| crystal | system | theory | remark | +2/+1 CTL referenced to the 4H-SiC VBM [eV] | (+2/+1) level below E$_{C}$ of 4H-SiC [eV] | E$_{t}$ − E$_{v}$ (+2/+1), a-SiO$_{2}$ [eV] | thermodynamic transition level (+2/+1), energy below the conduction band minimum of amorphous SiO$_{2}$ [eV] |
|---|---|---|---|---|---|---|---|
| extra oxygen atom in an interstitial position near the SiO$_{2}$/SiC(11-20) boundary (4H polytype) | 1.4 Å into the 4H-SiC from interface 1, bonded to 2 Si at charge +2, bonded to 3 Si at charge -2 | hybrid DFT (HSE06) | one site in one model; one charge is only metastable; includes a wider rearrangement of the stack; its rebonding leaves an atom further out short of a bond; the defect moves or rebonds away from this site; this method missed its lab check | -0.06 | 3.20 | 2.34 | 5.13 |